Simulation summary

[DFT-r2SCAN] wurtzite BeO (P6_3mc, #186), cerium substituting for beryllium (Ce_Be) (remark: may be far off, from a poor partition): Bader charge on Ce for defect charge state q = +2 = 2.31 e, Bader charge on Ce for defect charge state q = +1 = 1.98 e, Bader charge on Ce for defect charge state q = 0 = 1.48 e, Bader charge on Ce for defect charge state q = -1 = 0.99 e, Bader charge on Ce for defect charge state q = -2 = 1.05 e, Bader charge on Ce for defect charge state q = -3 = 0.99 e